K4W2OCl10 in Fmmm, no. 69 by LDA → DOS near EF (about ±0.4 eV) 0.608 states/eV per atom
Y4AuAl3 in P4/mmm, no. 123 by PBEsol → DOS near EF (about ±0.2 eV) 0.688 states/eV per atom, Voigt–Reuss–Hill shear modulus 34.50 GPa, VRH Young's modulus 89.43 GPa, elastic tensor component C11 98.74 GPa, elastic tensor component C12 59.31 GPa, elastic tensor component C13 63.19 GPa
La4SnSbSe2 in P2/m, no. 10, neutral Sb_{Se} defect (site 2 of 2), 32-atom supercell, elemental reference states by optPBE-vdW (remark: doubtful: it includes the strain energy of another functional's geometry) → ΔEf 1.59 eV
Pb3SnS4 in C2/m, no. 12 by MACE-MPA-0 (machine-learned potential) → enthalpy of formation -0.51 eV/atom
ordered Mg0.4Zn0.6Se0.4Te0.6 in Cm, no. 8, Cu_{Zn} defect (site 1 of 3), 1 of 9 replaced by PBEsol+D3 (remark: doubtful: it includes the strain energy of another functional's geometry) → substitution energy 1.24 eV
Sc2Rh4ZnGa in P4/mmm by r2SCAN → a-axis length 4.375 Å, cell length c 6.207 Å, density 8.897 g/cm3, nearest-neighbor distance averaged over all atoms 2.678 Å, average nearest-neighbor distance around Ga (CN = 8) 2.673 Å
Ag2CrO2 in P-3m1 by CHGNet 0.3.0 (machine-learned potential) → volume 13.8 Å³ per atom
CaCoTeO6 in P312, no. 149 by WC → DOS near EF (about ±0.4 eV) 0.431 states/eV per atom, spin polarization near the Fermi level -70.22 %, largest on-site spin moment 0.660 μB